Simulation summary

At the r²SCAN + SOC level, CrCo2Pt9 in P4/mmm shows a local orbital moment on Co for spin quantisation along the c axis of 0.049 μ_B and a Co orbital moment for magnetization along the a axis of 0.058 μ_B.

At the r²SCAN + SOC level, cubic MgCoRhGa in F4̄3m, no. 216 shows a Rh orbital moment for magnetization along [1 1̄ 1] of 0.007 μ_B, a Ga orbital moment for magnetization along [1 1̄ 1] of -0.003 μ_B, a Rh orbital moment for magnetization along [110] of -0.001 μ_B and a Ga orbital moment for magnetization along [110] of 0.001 μ_B.

At the r²SCAN + SOC level, MgFeIr6 in P4/mmm shows a Fe orbital moment for magnetization along the a axis of 0.059 μ_B and a Fe orbital moment for magnetization along the b axis of 0.078 μ_B.

According to r²SCAN + SOC, BaMnBr4 in I41/amd has a local orbital moment on Mn for spin quantisation along the c axis of 0.010 μ_B and a Mn orbital moment for magnetization along the a axis of 0.014 μ_B.